Calculated properties

When cubic PbTiO3 (Pm-3m) (started as Pmmm) is calculated with MS2 (remark: doubtful: it includes the strain energy of another functional's geometry), the total energy with respect to the Pm$\bar{3}$m structure is -0.04 meV atom⁻¹.

When YAlO$_3$ (yttrium orthoaluminate) (#167) is calculated with MACE-MPA-0+D3(BJ) (machine-learned potential), the total energy with respect to the Pm$\bar{3}$m structure is -89.65 meV atom⁻¹.

We ran PBE on Sn (tin) (#74) (remark: doubtful) and found that its total energy with respect to the Pm$\bar{3}$m structure is -52.75 meV atom⁻¹.

When PbZrO3 (Pnma) is calculated with vdW-DF-cx, the total energy with respect to the Pm$\bar{3}$m structure is -35.74 meV atom⁻¹.

We ran PBEsol on cubic lead hafnate (starting symmetry: Pmmm) (remark: doubtful: it includes the strain energy of another functional's geometry) and found that its total energy with respect to the Pm$\bar{3}$m structure is 0.01 meV atom⁻¹.

We ran LDA on CsHgBr$_3$ (#186) (remark: doubtful: it includes the strain energy of another functional's geometry) and found that its total energy with respect to the Pm$\bar{3}$m structure is 2.74 meV atom⁻¹.

We ran vdW-DF-cx on CsPbF$_3$ (cesium lead fluoride) (#140) and found that its total energy with respect to the Pm$\bar{3}$m structure is -9.72 meV atom⁻¹.

We ran SCAN on AgNbO$_3$ (silver niobate) (#161) (remark: doubtful: it includes the strain energy of another functional's geometry) and found that its total energy with respect to the Pm$\bar{3}$m structure is -39.34 meV atom⁻¹.

We ran MS2 on BiAlO$_3$ (#99) (remark: doubtful: it includes the strain energy of another functional's geometry) and found that its total energy with respect to the Pm$\bar{3}$m structure is -57.40 meV atom⁻¹.

We ran PBEsol+D3(BJ) on Sb (antimony) (#166) (starting from the P21/m structure) (remark: doubtful: it includes the strain energy of another functional's geometry) and found that its total energy with respect to the Pm$\bar{3}$m structure is 9.76 meV atom⁻¹.

When CaSnO$_3$ (calcium stannate) (#99) is calculated with WC (remark: doubtful: it includes the strain energy of another functional's geometry), the total energy with respect to the Pm$\bar{3}$m structure is -28.91 meV atom⁻¹.

We ran MACE-MPA-0+D3(BJ) (machine-learned potential) on tetragonal strontium stannate (#140) and found that its total energy with respect to the Pm$\bar{3}$m structure is -38.81 meV atom⁻¹.

We ran PBE on RbF (rubidium fluoride) (#216) and found that its total energy with respect to the Pm$\bar{3}$m structure is -26.16 meV atom⁻¹.

When cubic BaSnO3 (Pm-3m) (started as Amm2) is calculated with PW91 (remark: doubtful: it includes the strain energy of another functional's geometry), the total energy with respect to the Pm$\bar{3}$m structure is 0.03 meV atom⁻¹.

We ran SevenNet-0 (machine-learned potential) on tetragonal SrZrO3 (I4/mcm) and found that its total energy with respect to the Pm$\bar{3}$m structure is -42.18 meV atom⁻¹.

When cubic SrTiO3 (Pm-3m) (started as Pmmm) is calculated with MACE-MPA-0 (machine-learned potential), the total energy with respect to the Pm$\bar{3}$m structure is 0.00 meV atom⁻¹.

When T1-phase sodium niobate is calculated with r2SCAN, the total energy with respect to the Pm$\bar{3}$m structure is -24.10 meV atom⁻¹.

We ran PBEsol on BiGaO$_3$ (#161) and found that its total energy with respect to the Pm$\bar{3}$m structure is -155.1 meV atom⁻¹.

We ran LDA on gray selenium (Se) (remark: doubtful) and found that its total energy with respect to the Pm$\bar{3}$m structure is -75.66 meV atom⁻¹.

We ran r2SCAN on rock-salt lead selenide (#225) (remark: doubtful: it includes the strain energy of another functional's geometry) and found that its total energy with respect to the Pm$\bar{3}$m structure is -262.2 meV atom⁻¹.

When rhombohedral LAO is calculated with r2SCAN, the total energy with respect to the Pm$\bar{3}$m structure is -2.78 meV atom⁻¹.

When bcc Si (Im-3m) is calculated with LAK (remark: doubtful: it includes the strain energy of another functional's geometry), the total energy with respect to the Pm$\bar{3}$m structure is 282.2 meV atom⁻¹.

We ran LDA on cubic rhenium trioxide (starting from the R$\bar{3}$c structure) and found that its total energy with respect to the Pm$\bar{3}$m structure is -4.14 meV atom⁻¹.

We ran r2SCAN on CaZrO$_3$ (calcium zirconate) (#148) (remark: doubtful: it includes the strain energy of another functional's geometry) and found that its total energy with respect to the Pm$\bar{3}$m structure is -173.0 meV atom⁻¹.